DFT results

crystal & symmetry & case & functional & calculated width of the largest electronic gap close to EF [eV] & calculated energy of the lowest unoccupied state relative to the highest occupied state [eV] & total magnetization of the cell [μB] & maximum spin magnetic moment on a single atom [μB] \\
\hline
Al5GaAs5Sb & P3m1, trigonal & neutral As-on-Al antisite (As_{Al}) (site 1 of 5), supercell of 48 atoms & HSE06 & 0.350 & 0.350 & 0.000 & 0.000 \\